| Formula | Space group | Functional | net magnetic moment μ [μB per atom] |
|---|---|---|---|
| rhombohedral CaCrTiP3O12 | R3c | r²SCAN+U | 0.00 |
| tetragonal PdNa2H4 | P42/mnm | r²SCAN | 0.00 |
| monoclinic Al4Ga3Ag2TlS12 | P21 | r²SCAN | 0.00 |
| cubic Pd6ZrSc | Fm-3m | r²SCAN | 0.00 |